Simulation summary

a 4-atom Ti cluster on bare TiN(100), lowest heaped or upright form; r²SCAN+rVV10; r_min(Ti-Ti) within the cluster 2.55 Å; distance to the nearest surface N atom 1.97 Å; Bader net charge on the supported cluster (positive = electron-deficient) 1.10 e; sum of the Hirshfeld spin moments of the cluster atoms 6.5 Bohr magnetons; energy to detach the cluster from the support with its shape held frozen (positive if bound) 7.25 eV